DFT results

## Cs2Hg3Sn2S8 (P-1), electrons
r²SCAN with spin–orbit coupling results
S at carrier concentration 1e+18 cm⁻³ and T = 300 K: -360 μV/K
S at carrier concentration 1e+19 cm⁻³ and T = 300 K: -175 μV/K
S at carrier concentration 1e+20 cm⁻³ and T = 300 K: -52 μV/K

## YCuZnAs2 (P3m1), electrons
r²SCAN with spin–orbit coupling results
remark: The undoped crystal's own electrons and holes change the coefficient by 10 μV/K or more up to 10¹⁸ per cm³ at 300 K, up to 10¹⁹ at 600 K and up to 10²⁰ at 900 K, and the second set's often at heavier doping and lower temperature too. Those values, of which some even have their sign reversed, hang on the gap, and on giving electrons and holes the same relaxation time. r2SCAN usually makes a gap too narrow. HSE06 gives these bands a gap of 0.37 eV
S at carrier concentration 1e+18 cm⁻³ and T = 300 K: -199 μV/K
S at carrier concentration 1e+19 cm⁻³ and T = 300 K: -307 μV/K
S at carrier concentration 1e+20 cm⁻³ and T = 300 K: -142 μV/K
S at carrier concentration 1e+21 cm⁻³ and T = 300 K: -66 μV/K

## barium monosilicide (BaSi) (Cmcm), n-type conduction
HSE06 with spin–orbit coupling results
S at carrier concentration 1e+18 cm⁻³ and T = 300 K: -3 μV/K
S at carrier concentration 1e+19 cm⁻³ and T = 300 K: -3 μV/K
S at carrier concentration 1e+20 cm⁻³ and T = 300 K: -4 μV/K
S at carrier concentration 1e+21 cm⁻³ and T = 300 K: -9 μV/K

## P2 S3 Se3 Sn1 (R3), n-type conduction
r²SCAN with spin–orbit coupling results
remark: The undoped crystal's own electrons and holes change the coefficient by 10 μV/K or more up to 10¹⁸ per cm³ at 900 K, and the second set's often at heavier doping and lower temperature too. Those values hang on the gap, and on giving electrons and holes the same relaxation time. r2SCAN usually makes a gap too narrow. HSE06 gives these bands a gap of 1.51 eV
S at carrier concentration 1e+18 cm⁻³ and T = 300 K: -375 μV/K
S at carrier concentration 1e+19 cm⁻³ and T = 300 K: -191 μV/K
S at carrier concentration 1e+20 cm⁻³ and T = 300 K: -106 μV/K
S at carrier concentration 1e+21 cm⁻³ and T = 300 K: -62 μV/K